Simulation summary

We ran r2SCAN meta-GGA on Sb substituting for Si at the coincidence interface of tetragonal MoSi2(110) with N-terminated WC-type TaN(0001) (most stable site, one solute atom per 0.71 nm², matched at 4:9 surface cells, rotated by 0.1°, TaN strained by 2.8% and 2.5%) (remark: an idealized interface, with no sites tried inside the TaN) and found that its shortest Sb-N distance from the solute is 2.24 Å, its shortest Sb-Si distance from the solute is 2.78 Å, its shortest Sb-Mo distance from the solute is 2.80 Å, its Bader charge of the Sb solute is 0.46 e and its Voronoi volume of the Sb solute is 18.6 Å³.